{"compound": "MgGeP2", "space_group": "No. 122", "method": "DFT (LDA)", "hole effective mass (harmonic mean over directions) [m_0]": 0.260}
{"compound": "Y2TaNbN4O2", "space_group": "Pm", "method": "DFT (r2SCAN)", "hole effective mass (harmonic mean over directions) [m_0]": 0.929}
{"compound": "NaAl2S3I", "space_group": "No. 8", "system": "with the lattice vectors of AgAl2S3I", "method": "DFT (LDA)", "remark": "doubtful", "hole effective mass (harmonic mean over directions) [m_0]": 0.751}
{"compound": "SrSnO3", "space_group": "No. 74", "system": "+2% equibiaxial strain in (100)", "method": "DFT (r2SCAN)", "remark": "doubtful", "hole effective mass (harmonic mean over directions) [m_0]": 1.556}
{"compound": "Mo2W2S7Te", "space_group": "No. 156", "system": "-0.8% [11-20] uniaxial strain", "method": "GFN1-xTB (tight binding)", "hole effective mass (harmonic mean over directions) [m_0]": 0.732}
{"compound": "vacancy-ordered double perovskite Rb2PtCl6", "space_group": "No. 225", "system": "+0.5% equibiaxial strain in (001)", "method": "MS-PBEl", "remark": "doubtful", "hole effective mass (harmonic mean over directions) [m_0]": 2.831}
{"compound": "K2CeAg2S4", "space_group": "No. 12", "method": "DFT (r2SCAN)", "remark": "doubtful", "hole effective mass (harmonic mean over directions) [m_0]": 1.147}
{"compound": "Na5H4F", "space_group": "R-3m", "method": "AM05", "hole effective mass (harmonic mean over directions) [m_0]": 2.136}
{"compound": "ScBN2", "space_group": "No. 51", "method": "DFT (LDA)", "remark": "doubtful: the gap is so narrow that the bands may be inverted", "hole effective mass (harmonic mean over directions) [m_0]": 0.610}
{"compound": "ordered MoSe0.25Te1.75", "space_group": "No. 6", "method": "vdW-DF-cx", "hole effective mass (harmonic mean over directions) [m_0]": 1.678}
{"compound": "SiO2", "space_group": "No. 182", "system": "-0.8% [11-20] uniaxial strain", "method": "DFT (LDA)", "remark": "doubtful", "hole effective mass (harmonic mean over directions) [m_0]": 1.618}
{"compound": "Sb4TeSe3Br4", "space_group": "No. 156", "method": "r²SCAN+D3(BJ)", "hole effective mass (harmonic mean over directions) [m_0]": 0.857}